[r²SCAN] Yb2HfTa2C5 (space group P2/m): decomposition energy (negative if stable) = 17 meV/atom, DOS at E_F = 0.38 per eV per atom
[r²SCAN] Co16Al15B (space group P-1): maximum local magnetic moment = 0.61 μ_B, saturation magnetization = 0.00 T, absolute value of the spin polarization at E_F = 0.00 %